We ran BEEF-vdW on rev-vdW-DF2 geometries on an ordered monolayer of the aminosilane C22H49NSi (O-H* + R-SiMe2(NMe2) → O-SiMe2R* + HNMe2, R = octadecyl) on hydroxylated rutile SnO2(110), with 4.7 terminal OH and 4.7 bridging OH per nm² (surface density 3.11 molecules per nm², 2 in each cell) (remark: this kind of calculation missed its lab check; sensitive to the slab's thickness; such changes were mostly too negative) and found that its WF shift vs. uncoated substrate (flat-band vacuum-level step) is -0.45 eV.
We ran BEEF-vdW on rev-vdW-DF2 geometries on an ordered monolayer of the amine C6H7N (R-NH2 → RNH2*, R = phenyl) on unmodified NiAl (110) surface (surface density 3.46 molecules per nm², 2 in each cell) (remark: this kind of calculation missed its lab check; such changes were mostly too negative) and found that its work function shift ΔΦ on coating is -1.91 eV.
We ran optB88-vdW on rev-vdW-DF2 geometries on an ordered monolayer of the aminosilane C15H35NOSi (O-H* + R-SiMe2(NMe2) → O-SiMe2R* + HNMe2, R = 11-hydroxyundecyl) on OH-terminated α-Al₂O₃(0001) with a bridging OH density of 15.3 nm⁻² (surface density 2.56 molecules per nm², 2 in each cell) (remark: this kind of calculation missed its lab check; such changes were mostly too negative) and found that its WF shift vs. uncoated substrate (flat-band vacuum-level step) is -0.38 eV.
When an ordered monolayer of the carboxylic acid C13H23F3O2 (R-COOH → RCOO* + ½ H2, R = 12,12,12-trifluorododecyl) on (111) face of bare rhodium (surface density 3.22 molecules per nm², 1 in each cell) is calculated with BEEF-vdW on rev-vdW-DF2 geometries (remark: this kind of calculation missed its lab check; such changes were mostly too negative), the work function shift ΔΦ on coating is -0.61 eV.